gas-phase dissociative ionization e⁻ + MnCp(CO)2(OH2) → MnCp(CO)2 + H2O⁺ + 2 e⁻ by PBE0-D3(BJ)//ωB97X-D3(BJ) (remark: not checked against measurements; the double hybrid and the other functionals disagree; a ground state's spin is unsure) → thermochemical threshold at 0 K 12.82 eV
α-cristobalite SiO₂(101) surface with 4.9 single silanol groups per nm², surface O atom (bonded to H and Si, and to Al of the adsorbate; 0.1 Å below the adsorbate-free surface's top heavy atom) beside the adsorbed product of the step O-AlEt2* + O3 → O-AlEt(CH2CH2-OOOH)* (earlier: AlEt3 monomer binds at O-H and loses Et as C2H6), at a coverage of 0.61/nm² by PBEsol ΔSCF on r²SCAN+rVV10 geometries (remark: its lab check passed, but had no case like this; the product may have lower forms) → EB(O 1s) (adsorbate-free surface E_vac = 0, calibrated to one experimental line) 539.69 eV, ΔEB(O 1s) relative to the substrate line 1.75 eV